First-principles data

CuBiTe$_{2}$ (space group Pnma) was studied in r2SCAN+D3(BJ) (remark: doubtful: it includes the strain energy of another functional's geometry), where its formation energy equals -0.14 eV/atom. In the lab, CuBiTe2 (phase not stated) shows a formation enthalpy of -0.159 eV/atom (298 K, EMF).

CoAl3 (space group Pm-3m) (-3% uniaxial strain along [111]) was studied in CHGNet 0.3.0 (machine-learned potential), where its volume equals 13.6 Å³/atom.

ZnGeN$_{2}$ (zinc germanium nitride) (space group P$\bar{6}$m2) (at 4 GPa) was studied in PBE+D3(BJ), where its change in volume equals -4.809 %.

Within DFT (PBEsol), MgPdTe$_{4}$ (space group P2$_{1}$/c) (on the lattice of MgNiTe4) is found to have a mean distance to the nearest neighbour of 2.697 Å and a mean distance from the Pd site to its 6 nearest neighbours of 2.692 Å.